Computed values

According to r2SCAN, LiBC (space group #194) (at T = 600 K) has a κ_L along a of 71 W/mK, a lattice thermal conductivity along the b axis of 71 W/mK and a κ_ph ∥ c of 11 W/mK.